Simulation summary

| formula | case | functional | remark | ΔBE(C 1s) vs. gas-phase CH4 (reference C bonded to 4 H) [eV] |
|---|---|---|---|---|
| OH-terminated α-cristobalite SiO2(101) bearing 4.9 single Si–OH groups per square nanometer | C atom (in C8H17CoN2; bonded to 2 N and C) of the adsorbed product of the step O-H* + Co(iPr-amd)2 → O-Co(iPr-amd)* + HiPr-amd (iPr-amd = N,N'-diisopropylacetamidinato), surface coverage 0.61 nm⁻² | HSE06 ΔSCF on r²SCAN+rVV10 geometries | not checked against measurements; the product may have lower forms; less sure, as electrons probably drifted into a level that the hole pulls down | 1.39 |